| Formula | Space group | Case | Method | Remark | Result |
|---|---|---|---|---|---|
| HfPt2S10Ta2 | #12 | +1.5% biaxial strain in the (100) plane | rVV10 | - | average DOS within approximately ±0.4 eV of the Fermi level 0.347 states/eV per atom; energy relative to the unstrained structure 3.600 meV atom⁻¹; average in-plane stress (tensile positive) 1.781 GPa |
| Ag2InO4Ti | #12 | - | DFT (PBEsol) | not the ground state | average DOS within approximately ±0.4 eV of the Fermi level 0.405 states/eV per atom; highest phonon frequency at q = 0 for the cell used in the calculation 596.3 cm⁻¹; max. atomic spin moment ms 0.407 μB |
| Co3PtSi8 | Pm-3m | - | AM05 | - | average DOS within approximately ±0.4 eV of the Fermi level 0.309 states/eV per atom |
| PtSe8SnTi2 | #10 | - | r2SCAN meta-GGA | - | average DOS within approximately ±0.4 eV of the Fermi level 0.265 states/eV per atom |
| Ta3W6NbMo2 | Immm | - | DFT-LDA | - | average DOS within approximately ±0.4 eV of the Fermi level 0.485 states/eV per atom |
| NbMoVCrC2 | P4mm | - | AM05 | - | average DOS within approximately ±0.4 eV of the Fermi level 0.610 states/eV per atom |
| C4N2Ta3Ti3 | #99 | - | HSE06 hybrid DFT | - | average DOS within approximately ±0.4 eV of the Fermi level 0.277 states/eV per atom |
| Mg2LaYZn4In2 | C222 | - | HSE06 hybrid DFT | - | average DOS within approximately ±0.4 eV of the Fermi level 0.436 states/eV per atom; modulus of rigidity (Hill average) 32.06 GPa; Hill-averaged Young's modulus 81.85 GPa; highest phonon frequency at q = 0 for the cell used in the calculation 259.3 cm⁻¹; ΔH_mix relative to MgLaZn2In (I-4m2) and MgYZn2In (I-4m2) 2.679 meV atom⁻¹; polycrystalline Poisson's ratio ν (Hill average) 0.277 |
| GeNb2Ni2Si | #74 | - | r2SCAN meta-GGA | - | average DOS within approximately ±0.4 eV of the Fermi level 0.683 states/eV per atom; highest phonon frequency at q = 0 for the cell used in the calculation 399.1 cm⁻¹; ΔH_mix relative to NbNiSi (P4/nmm) and NbNiGe (P4/nmm) 3.010 meV atom⁻¹ |
| HfN6Y4Zr | #12 | -2.4% biaxial strain in the (001) plane | DFT-LDA | - | average DOS within approximately ±0.4 eV of the Fermi level 0.189 states/eV per atom |
| Se4Te4WZr3 | #156 | on the lattice of WMo3Se4Te4 | r2SCAN meta-GGA | - | average DOS within approximately ±0.4 eV of the Fermi level 0.621 states/eV per atom |
| Zr4SeS3 | I4mm | - | optB88-vdW | - | average DOS within approximately ±0.4 eV of the Fermi level 0.634 states/eV per atom |